First-principles data

[optB86b-vdW on r²SCAN geometries] RhAl intermetallic in Pm-3m, vacancy-assisted Y migration, on Al's site, paired with a vacancy of Al (remark: not checked against measurements; an upper bound; activation energies built on it missed their lab check): migration barrier in all three dimensions = 1.81 eV, maximum saddle-point energy of the dopant-moving jumps, with the lowest dopant–vacancy pair as zero = 1.43 eV
[DFT-HSE06] zinc-blende GaAs in F-43m, Sn on Ga's site next to a vacancy of As, in its lowest form at each charge: defect level E(+2/0) − Ev, hydrostatic strain with ΔV/V₀ = -1.5% = 0.597 eV, defect level E(+2/0) − Ev, hydrostatic strain with ΔV/V₀ = +1.5% = 0.722 eV, charge transition level ε(+2/0) relative to the VBM at +2% biaxial strain in the (001) plane, most favorable defect orientation = 0.568 eV, CTL (+2/0) from the valence band edge at -1% strain, [110] uniaxial loading, most favourable orientation = 0.531 eV, CTL (+2/0) from the valence band edge at +1% strain, [110] uniaxial loading, most favourable orientation = 0.635 eV